When antisite As on the Ag sublattice in Ag1 As3 Rb2 Se6 [No. 14] is calculated with hybrid DFT (HSE06) (remark: further charges may be stable), the transition level above valence band (+2/0) is 0.70 eV and the transition level below conduction band (+2/0) is 1.44 eV.
When a random alloy of Ni1.75Mg0.25V2O7 [P21/c] is calculated with r²SCAN+U, the volume is 11 Å³ per atom.
We ran DFT (r2SCAN) on a (110) slab of pyrite-type iridium oxide (O-terminated, with Ir2O2 beneath) and found that its work function is 5.3 eV.
We ran r²SCAN with HSE06 band edges on O vacancy in BaSn2O3 [C2/c] (site 4e at 0 0.63 0.25, in the growth that favours it most) (remark: further charges may be stable) and found that its formation energy with Fermi level in mid gap is 0.72 eV.